Sr₂SbCl (P3m1, trigonal); DFT-PBE; volume 40.8 Å³ per atom
ZrVSiGe (Pmm2, orthorhombic); DFT (LDA); density 6.468 g/cm³; mean distance to the nearest neighbour 2.538 Å; lattice constant a 3.584 Å; lattice constant b 7.245 Å; lattice constant c 4.803 Å; mean distance from the V site to its 10 nearest neighbours 2.704 Å
Al2Ga2PSb3 (Amm2), at 1.5 GPa; HSE06@PBE; computed smallest direct gap 0.862 eV
W2Mo2S3Se5 (P3m1), -0.8% biaxial strain in the (0001) plane; GFN1-xTB (tight binding); computed band gap 0.60 eV
VS₂, nanosheet, cell parameters taken from TaS₂; PET-OMat-S (machine-learned potential) (remark: without LO-TO splitting); highest zone-center phonon 355 cm⁻¹
CuInTe₂ (C2/m, monoclinic); DFT-PBE; density of states within about 0.2 eV of the Fermi level 0.661 states/eV per atom; mean Fermi velocity 5.751 10⁵ m/s
InAlO₃ (R32, rhombohedral), (10-10) biaxial strain, ε = +1%; SevenNet-l3i5+D3(BJ) (machine-learned potential); energy relative to the unstrained cell 1.992 meV/atom; mean in-plane stress, positive in tension 2.986 GPa
HfTaNb₂N₄ (P3m1, trigonal), cell parameters taken from TiTaNb₂N₄; LAK; density of states within about 0.2 eV of the Fermi level 0.218 states/eV per atom
ZrSiC2 (P3m1); DFT-PBEsol; hole mass (harmonic mean over directions) 0.802 m_e
NiAs-type VS (P6₃/mmc, hexagonal); DFT (LDA); formation energy -1.17 eV per atom; vs measured: formation enthalpy -188 kJ/mol, or -0.974 eV/atom (B8, 298 K)
SbI₃Cl₈ (P-1, triclinic); PBE+D3(BJ); computed band gap 0.89 eV
Ti3Mo2Cu5 (P3m1), at 5 GPa; DFT (r2SCAN); change in volume -3.075 %
GaIn₂BP₄ (Pm, monoclinic); DFT (r2SCAN); computed smallest direct gap 0.496 eV
NbSiC2 (P3m1), +2% uniaxial strain along [11-20], other dimensions held; DFT-PBEsol; density of states within about 0.4 eV of the Fermi level 0.243 states/eV per atom; energy relative to the unstrained cell 4.689 meV/atom; uniaxial stress, positive in tension 6.584 GPa
GeWO₅ (Amm2, orthorhombic); PET-OMAD-S (machine-learned potential); volume 12.4 Å³ per atom
Fe₂Co₃Pd₃ (R-3m, rhombohedral); PW91; density of states within about 0.2 eV of the Fermi level 0.959 states/eV per atom; spin polarisation near the Fermi level -71.67 %; largest spin moment on one atom 2.990 μB
CuBr2 (P-3m1); DFT (LDA); magnetic moment 0.32 μB per atom
WTiV₂O₈ (P2/m, monoclinic), uniaxial strain ∥ [001]: -1.5%; MACE-MPA-0 (machine-learned potential); energy relative to the unstrained cell 0.958 meV/atom; uniaxial stress, positive in tension -1.798 GPa
MnP-type NiSi (Pnma), at 8 GPa; DFT-PBEsol; density of states within about 0.2 eV of the Fermi level 0.225 states/eV per atom
InGaBi₂ (P-4m2, tetragonal); DFT-PBEsol; volume 34.6 Å³ per atom
RuCu (P-6m2, hexagonal); DFT-PBEsol; density of states within about 0.2 eV of the Fermi level 1.240 states/eV per atom; mean Fermi velocity 3.659 10⁵ m/s
Hf2TiS3Se3, sheet; PET-OMat-S+D3(BJ) (machine-learned potential) (remark: without LO-TO splitting); highest zone-center phonon 327 cm⁻¹
TaCu (R-3m, rhombohedral), (0001) biaxial strain, ε = +2.25%; DFT-PBE; density of states within about 0.2 eV of the Fermi level 0.762 states/eV per atom; mean Fermi velocity 5.034 10⁵ m/s
Sb₂STe₂ (Cm, monoclinic); revTPSS (remark: doubtful: the gap is so narrow that the bands may be inverted); electron effective mass 0.19 electron masses